Calculated properties

Formula, Space group, Method, Result
HoAsS, Pnma, DFT-r2SCAN, rms displacement of S along the a axis at 298 K 0.076 Å; rms displacement of S along the b axis at 298 K 0.072 Å; root-mean-square displacement of sulfur along the c axis at 298 K 0.073 Å
Y3SbO7, Cmcm, DFT-r2SCAN, rms displacement of O along the a axis at 298 K 0.091 Å; rms displacement of O along the b axis at 298 K 0.082 Å; root-mean-square displacement of oxygen along the c axis at 298 K 0.074 Å
YScTeO6, P-31c, DFT-r2SCAN, root-mean-square displacement of oxygen along the c axis at 298 K 0.082 Å; O RMS displacement ⊥ c at 298 K 0.077 Å
Fe3Al2Si3O12, Cc, r2SCAN+U, rms displacement of Si along the a axis at 298 K 0.055 Å; rms displacement of Si along the b axis at 298 K 0.055 Å; root-mean-square displacement of silicon along the c axis at 298 K 0.055 Å; rms displacement of O along the a axis at 298 K 0.071 Å; rms displacement of O along the b axis at 298 K 0.071 Å; root-mean-square displacement of oxygen along the c axis at 298 K 0.071 Å
PtAlCrO6, P42nm, DFT-r2SCAN, root-mean-square displacement of oxygen along the c axis at 298 K 0.058 Å; O RMS displacement ⊥ c at 298 K 0.067 Å
PbMnO(BO3), Pnma, r2SCAN+U, rms displacement of Pb along the a axis at 298 K 0.105 Å; rms displacement of Pb along the b axis at 298 K 0.107 Å; root-mean-square displacement of lead along the c axis at 298 K 0.081 Å; rms displacement of Mn along the a axis at 298 K 0.090 Å; rms displacement of Mn along the b axis at 298 K 0.065 Å; root-mean-square displacement of manganese along the c axis at 298 K 0.074 Å
hexagonal K2GeF6, P63mc, DFT-r2SCAN, root-mean-square displacement of potassium along the c axis at 298 K 0.147 Å; K RMS displacement ⊥ c at 298 K 0.137 Å; root-mean-square displacement of germanium along the c axis at 298 K 0.113 Å; Ge RMS displacement ⊥ c at 298 K 0.107 Å; root-mean-square displacement of fluorine along the c axis at 298 K 0.156 Å; F RMS displacement ⊥ c at 298 K 0.151 Å
TaAs (tantalum arsenide), I41md, DFT-r2SCAN, root-mean-square displacement of tantalum along the c axis at 298 K 0.054 Å; Ta RMS displacement ⊥ c at 298 K 0.053 Å; root-mean-square displacement of arsenic along the c axis at 298 K 0.058 Å; As RMS displacement ⊥ c at 298 K 0.056 Å
La6Cu6O17 (lanthanum copper oxide), P312, DFT-r2SCAN, root-mean-square displacement of lanthanum along the c axis at 298 K 0.085 Å; La RMS displacement ⊥ c at 298 K 0.069 Å; root-mean-square displacement of copper along the c axis at 298 K 0.067 Å; Cu RMS displacement ⊥ c at 298 K 0.073 Å; root-mean-square displacement of oxygen along the c axis at 298 K 0.093 Å; O RMS displacement ⊥ c at 298 K 0.103 Å
Sr2GeSe2S2, P21/m, r2SCAN+rVV10, rms displacement of Se along the a axis at 298 K 0.117 Å; rms displacement of Se along the b axis at 298 K 0.191 Å; root-mean-square displacement of selenium along the c axis at 298 K 0.102 Å; rms displacement of S along the a axis at 298 K 0.116 Å; rms displacement of S along the b axis at 298 K 0.100 Å; root-mean-square displacement of sulfur along the c axis at 298 K 0.117 Å
Sr3Y2UP6 (strontium yttrium uranium phosphide), C2/m, r2SCAN+rVV10, rms displacement of Sr along the a axis at 298 K 0.088 Å; rms displacement of Sr along the b axis at 298 K 0.087 Å; root-mean-square displacement of strontium along the c axis at 298 K 0.085 Å; rms displacement of Y along the a axis at 298 K 0.076 Å; rms displacement of Y along the b axis at 298 K 0.076 Å; root-mean-square displacement of yttrium along the c axis at 298 K 0.080 Å
CsFe2Se3 (cesium iron selenide), Cmcm, r2SCAN+rVV10, rms displacement of Cs along the a axis at 298 K 0.149 Å; rms displacement of Cs along the b axis at 298 K 0.162 Å; root-mean-square displacement of cesium along the c axis at 298 K 0.141 Å; rms displacement of Fe along the a axis at 298 K 0.117 Å; rms displacement of Fe along the b axis at 298 K 0.137 Å; root-mean-square displacement of iron along the c axis at 298 K 0.097 Å